Calculated properties

Compound; Space group; Functional; Remark; ΔH_mix relative to Hf2Co2Zn (Immm) and Zr2Co2Zn (Immm) [meV atom⁻¹]
orthorhombic HfZrCo2Zn; Imm2, #44; WC; doubtful: it includes the strain energy of another functional's geometry; 1.439